Calculated properties

According to GGA-PBEsol, the (100) surface of Y3Co (Pnma) (3.4 Å film) has a γ_surf of 1.24 J/m2. At the HSE06 level, the (11-20) surface of BaSbAs (No. 156) (9.6 Å film) shows a theoretical energy gap of 0.00 eV. At the r2SCAN+D3(BJ)-ATM level, the (100) surface of Nb7Mo (I4/mmm) (6.9 Å film) shows an electron work function of 4.67 eV. At the WC level, the (100) surface of MoTa3 (No. 51) (11.5 Å film) (remark: doubtful: it includes the strain energy of another functional's geometry) shows a γ_surf of 2.73 J/m2. According to HSE06, a Zn_Nb center (site 3 of 3) in Nb7BaO9 (No. 123) (1 in 14) (remark: doubtful: it includes the strain energy of another functional's geometry) has a substitution energy E_sub of 2.84 eV. At the HSE06 level, the (110) surface of SnZn2SiN4 (No. 31) (8.4 Å film) shows a γ_surf of 1.64 J/m2. At the r2SCAN+rVV10 level, a Sc_Zr center (next to 6 S) in Zr2Hf3S6Se4 (No. 156) (1 in 6) (remark: doubtful: it includes the strain energy of another functional's geometry) shows a substitution energy E_sub of 0.67 eV. According to r²SCAN, a Li_B center in wurtzite BP (1 in 24) has a lattice parameter a of 3.205 Å, a c lattice constant of 5.341 Å, an average nearest-neighbor distance at the 4-coordinate dopant site of 2.161 Å and a ΔV/V (per-atom volumes) of 1.755 %. According to HSE06, a film, in (100) orientation, of TaGeSb (about 7 Å thick (on the ordered crystal's own axes), with V for the outermost Ta) has an electron work function of 4.36 eV. At the HSE06 level, BiFePb2O6 (No. 12) (remark: not the ground state) shows a theoretical energy gap of 0.00 eV. At the rev-vdW-DF2 level, a sheet of HfSeTe (P-3m1) (1 layer) shows a N(E) within ~0.2 eV of EF of 0.248 states/eV per atom. At the r²SCAN level, the (001) surface of Sn3AuSb (No. 14) (5.9 Å film) shows an electron work function of 4.22 eV. According to HSE06, a film, in (111) orientation, of CmPd3 (about 7 Å thick, with Pb for the outermost Cm) has a spin polarization near EF of 3.82 % and a max. atomic spin moment ms of 6.748 Bohr magnetons. At the r2SCAN+rVV10 level, the (110) surface of Co2Ge3O8 (No. 12) (14.7 Å film) shows a magnetic moment per atom of 0.46 Bohr magnetons per atom. According to LDA, SiBiTe3 (No. 162) (remark: doubtful: it includes the strain energy of another functional's geometry) has an E_f of -0.13 eV atom⁻¹. According to GGA-PBEsol, a P_O center (next to 2 Mg and 4 Zn) in ZnMg2O3 (No. 139) (1 in 15) has a theoretical maximum gap around the Fermi energy of 1.849 eV and a theoretical energy gap between occupied and unoccupied states of 0.000 eV.